First-principles data

Ca5Ge3O11 (#2), H_i by HSE → (+/-) level relative to the valence band maximum 3.69 eV, (+/-) level's depth below the conduction band minimum 1.50 eV
Ba2SrMoO6(11-1) (#12), top layer O, then SrMoO2, from the bulk band edges by r²SCAN → conduction band minimum below the vacuum level 2.88 eV
ScCo3Si2(10-10) (#191), top layer ScCo, then Si and, on the other side, top layer Si, then 2 Co by r²SCAN → mean surface excess energy per unit area 2.58 J/m2, mean direction-averaged surface stress (tensile positive) 0.7 N/m
zinc blende SiGe, F_i–V_Si, ordered mixed crystal by r²SCAN (remark: v_Si–F_i(-2) can rearrange into a lower defect; F_i can rearrange into a lower defect) → pair binding energy ((V_Si-F_i)²⁻ from V_Si⁻ + F_i⁻, positive means attraction) 0.75 eV
CaAu0.75Cu0.25In2 (Cmcm), random alloy by r²SCAN → alloy mixing energy E_mix 2.0 meV/atom, regular-solution coefficient of the mixing energy 0.042 eV per shared site, calculated density 7.73 g/cc, (V − V_Vegard)/V_Vegard 0.1 %
hexagonal La2O3 (P-3m1), Ge on La's site next to interstitial H by HSE (remark: the host may rearrange around Ge_La–H_i(-2)) → defect magnetic moment μ in the q = -2 state 0 μ_B
CaRuZn (Imma), (011) surface, ending in Ca over Ru2Zn by r²SCAN → workfunction 1.97 eV
strontium scandate(100) (#62), top layer Sr, then O, from the bulk band edges by r²SCAN → conduction band minimum below the vacuum level 0.25 eV
V3O6(AsO4) (P-4m2), (001) surface, ending in 5 O over V, from the bulk band edges by HSE → ionization potential 8.69 eV
Ba2CuF6 (Cmce), (311) surface, ending in F over 2 F by r²SCAN → Δz of surface F (positive away from the slab center) -0.29 Å
alpha-alumina, Zr_Al–Zr_Al by PBE0 → pair binding energy ((Zr_Al-Zr_Al)²⁺ from Zr_Al⁺ + Zr_Al⁺, positive means attraction) -0.31 eV, pair binding energy ((Zr_Al-Zr_Al)⁺ from Zr_Al⁰ + Zr_Al⁺, positive means attraction) 0.90 eV, pair binding energy ((Zr_Al-Zr_Al)⁰ from Zr_Al⁰ + Zr_Al⁰, positive means attraction) 1.48 eV, pair binding energy ((Zr_Al-Zr_Al)⁻ from Zr_Al⁻ + Zr_Al⁰, positive means attraction) 2.27 eV, pair binding energy ((Zr_Al-Zr_Al)²⁻ from Zr_Al⁻ + Zr_Al⁻, positive means attraction) 1.91 eV
GaP0.967N0.033 (#186), configurationally random alloy by HSE → computed band gap with SOC 2.06 eV, computed min. direct gap 2.09 eV, computed bowing constant of the band gap 8.25 eV